Within r2SCAN meta-GGA, Sc<sub>4</sub>In<sub>3</sub>N<sub>7</sub> (I4/mmm, #139) (I4/mmm order with 38% unlike pairs) is found to have an energy relative to the I4mm order of -2.613 meV/atom.
Within SOGGA, Rb2I3BrF2 (Cmcm) (Amm2 order with 50% unlike pairs) (remark: doubtful: it includes the strain energy of another functional's geometry) is found to have an energy relative to the I4mm order of -3.410 meV/atom.
SrRu2GeAs (Fmm2) (Fmm2 order) was studied in vdW-DF3-opt1 (remark: doubtful: it includes the strain energy of another functional's geometry), where its energy relative to the I4mm order equals 0.666 meV/atom.
SrLaVO<sub>4</sub> (Cmmm, #65) was studied in HSE06 hybrid DFT (remark: doubtful: it includes the strain energy of another functional's geometry), where its energy relative to the I4mm order equals -4.253 meV/atom.
Within HSE12s, Ti<sub>4</sub>NbW<sub>3</sub>Cu<sub>4</sub> (P-1, #2) (remark: doubtful: it includes the strain energy of another functional's geometry) is found to have an energy relative to the I4mm order of 1.402 meV/atom.
Within r2SCAN meta-GGA, KRb3Li4Te4 (Pmm2) is found to have an energy relative to the I4mm order of -0.269 meV/atom.
Pt2CoPdNi4Si4 (Pmm2) was studied in DFT-LDA (remark: doubtful: it includes the strain energy of another functional's geometry), where its energy relative to the I4mm order equals -9.170 meV/atom.
MgZr<sub>2</sub>ScRu<sub>2</sub> (P4/mmm, #123) was studied in PET-OMAD-S (machine-learned potential), where its energy relative to the I4mm order equals 13.84 meV/atom.
Within BEEF-vdW, K<sub>4</sub>Ca<sub>4</sub>AsP<sub>3</sub> (P-1, #2) (remark: doubtful: it includes the strain energy of another functional's geometry) is found to have an energy relative to the I4mm order of -0.157 meV/atom.
CaPd<sub>5</sub>AlGa (Cmcm, #63) was studied in DFT-LDA (remark: doubtful: it includes the strain energy of another functional's geometry), where its energy relative to the I4mm order equals 0.322 meV/atom.